DFT results

wurtzite GaN with La on 33.3% of the cation sites, (0001) film at +3% biaxial strain, one quasi-random Ga32La16N48 cell, single domain by DFT (PBEsol) (remark: not checked against measurements) => piezoelectric constant e33 1.31 C/m², piezoelectric constant e31 -0.74 C/m², piezoelectric constant e15 -0.47 C/m², piezoelectric constant e31,f of a clamped film -1.38 C/m²
aqueous [TaO(C4H5O4)(OH)2(H2O)2], octahedral, singlet, ligand bound by 1 carboxyl O, protonated at carboxyl O; ligand, in any protonation state: succinate by B3LYP-D4/C-PCM with 12 explicit outer waters => mean bond length from Ta to the ligand's carboxyl O 2.086 Å, mean bond length from Ta to oxo 1.785 Å, mean bond length from Ta to hydroxide 1.934 Å, mean bond length from Ta to water 2.286 Å, number of hydrogen bonds donated to the outer waters 5, number of hydrogen bonds accepted from the outer waters 5
the gas-phase reaction MoO2Br2 + Si(OSiH3)3 → MoO2Br + SiBr(OSiH3)3, second reactant: a molecular model of an E′ centre, which is a threefold Si with an unpaired electron; surface modeled: silica by PBE0-D3(BJ)//ωB97X-D3(BJ) (remark: not checked against measurements; the pair has a much lower bound form, so the molecule may stay on the site instead) => reaction enthalpy at 298 K -67.8 kJ/mol
ligand-exchange pathway from GeCl<sub>4</sub> + BH<sub>3</sub> to GeHCl<sub>3</sub> + BH<sub>2</sub>Cl in the gas phase by CCSD(T)//ωB97X-D3(BJ) (remark: not checked against measurements) => reaction enthalpy at 298 K -39.6 kJ/mol